DFT results

PBE0-D3(BJ) run on gas-phase reaction Ta(NtBu)H3 → Ta(NtBu)H2 + H finished: interatomic distance from tantalum to the hydrogen atom of the leaving ligand in the reactant = 1.781 angstrom, total WMBO to the leaving ligand = 0.87, relaxed stretching force constant of the bond being broken = 193 N/m, sum of Bader atomic charges over the leaving ligand in the reactant = -0.51 e, De to unrelaxed fragments = 341 kJ mol⁻¹
PBE0-D3(BJ) run on gas-phase reaction TaH3 → TaH2 + H (remark: spin-orbit coupling is treated only roughly) finished: interatomic distance from tantalum to the hydrogen atom of the leaving ligand in the reactant = 1.788 angstrom, total WMBO to the leaving ligand = 0.89, relaxed stretching force constant of the bond being broken = 192 N/m, sum of Bader atomic charges over the leaving ligand in the reactant = -0.52 e, De to unrelaxed fragments = 312 kJ mol⁻¹